Compound & Space group & Theory & Remark & Result \\
\hline
PdMnMg & No. 129 & r2SCAN & - & largest atomic moment 3.98 μB; magnetisation 0.00 T; size of the spin polarisation at Fermi level 0.00 %; lead of parallel spins over the best other order -196.5 meV per magnetic atom \\
Mn16Ge3SbTe8 & No. 65 & r2SCAN & - & largest atomic moment 4.07 μB; magnetisation 0.00 T; size of the spin polarisation at Fermi level 0.00 %; lead of parallel spins over the best other order -307 meV per magnetic atom \\
MgV2O10P2 & No. 14 & r²SCAN+U & - & largest atomic moment 0.73 μB; magnetisation 0.00 T; lead of parallel spins over the best other order -2 meV per magnetic atom \\
Ni2TiO4 & Fd-3m & r²SCAN+U+rVV10 & - & largest atomic moment 1.69 μB; magnetisation 0.65 T; lead of parallel spins over the best other order 1 meV per magnetic atom \\
Ni2NaKO4 & No. 12 & r²SCAN+U & - & largest atomic moment 1.01 μB; magnetisation 0.00 T; lead of parallel spins over the best other order -5 meV per magnetic atom \\
BiCsO3 & No. 221 & r2SCAN & the magnetic order is undecided & largest atomic moment 0.07 μB; magnetisation 0.03 T; size of the spin polarisation at Fermi level 74 % \\
Gd3PS3 & No. 221 & r2SCAN & - & largest atomic moment 6.99 μB; magnetisation 0.00 T; lead of parallel spins over the best other order -2 meV per magnetic atom \\
Au3CuTi & No. 8 & r2SCAN & the magnetic order is undecided & largest atomic moment 0.30 μB; magnetisation 0.00 T; size of the spin polarisation at Fermi level 0.00 %; lead of parallel spins over the best other order -2 meV per magnetic atom \\
KRuO3 & P63/mmc & r2SCAN & - & largest atomic moment 1.26 μB; magnetisation 0.00 T \\
Fe4PbSr6O10Br4Cl2 & No. 115 & r²SCANh & - & largest atomic moment 3.75 μB; magnetisation 0.00 T; lead of parallel spins over the best other order -311 meV per magnetic atom \\
Fe9Sn & P4/m & r2SCAN & - & largest atomic moment 2.92 μB; magnetisation 2.19 T; size of the spin polarisation at Fermi level 41 %; lead of parallel spins over the best other order 125 meV per magnetic atom \\
CoZn2S3 & No. 119 & r²SCAN+rVV10 & - & largest atomic moment 2.25 μB; magnetisation 0.00 T; lead of parallel spins over the best other order -128 meV per magnetic atom \\